a-Si₃N₄ slab terminated by NH₂ (4.3 nm⁻²) and NH (4.3 nm⁻²), reaction RuO4 → RuO4* (in which the surface's Si-N bond parts) at a full inhibitor layer of butyltrihydroxysilane (bound by Si(nBu)(OH)3 + NH2* → SiC4H11O3* + NH3; 3.4 per nm²), less one molecule per cell,, slab cell with a surface area of 1.16 nm² by r2SCAN+rVV10 (remark: not checked against measurements; a structure isn't fully relaxed; from a constrained structure, not a true saddle; its edge-sharing tetrahedra may be unusually reactive; one patch of a glass that a learned potential made; other bonds change too; the reference layer relaxed to a lower form; the slab has a lower form) => TS energy relative to separated reactants 3.46 eV, activation barrier from the adsorbed state 4.30 eV, shift of the transition-state energy by the inhibitor, inhibited less uninhibited surface, each at its best site 3.06 eV
non-crystalline SiO₂ with 4.1 surface OH groups per square nanometer, reaction OH* + Si(nBu)(OH)3 → C4H11O3Si* + H2O (Si(nBu)(OH)3 = butyltrihydroxysilane), slab cell with a surface area of 1.45 nm² by r2SCAN+rVV10 (remark: this method missed its lab check on barriers; one patch of a glass that a learned potential made; the reference surface relaxed to a lower form; the slab has a lower form) => TS energy relative to separated reactants -0.06 eV
bare W(110) surface, reaction Mo(C6H6)2 → C12H11Mo* + H* (by C-H scission) at a full inhibitor layer of bis(dimethylamino)dimethylsilane (bound by SiMe2(NMe2)2 → SiC4H12N* + C2H6N*; 1.3 per nm²), slab cell with a surface area of 1.48 nm² by r2SCAN+rVV10 (remark: not checked against measurements; a structure isn't fully relaxed; the inhibitors move aside, over an unknown barrier) => TS energy relative to separated reactants 0.50 eV, shift of the transition-state energy by the inhibitor, inhibited less uninhibited surface, each at its best site 4.34 eV, energy of the adsorbed products relative to the separated reactants -0.15 eV
amorphous Al2O3 with 7.2 OH per nm², reaction MoCl5 → MoCl4* + Cl* at a full inhibitor layer of benzotriazole (bound by benzotriazole + OH* → C6H4N3* + H2O; 3.6 per nm²), 1.11 nm² cell by r2SCAN+rVV10 (remark: not checked against measurements; a structure isn't fully relaxed; one patch of a glass that a learned potential made; the slab has a lower form; the top may be a constrained point on the way into the layer) => TS energy relative to separated reactants 2.91 eV, shift of the transition-state energy by the inhibitor, inhibited less uninhibited surface, each at its best site 4.67 eV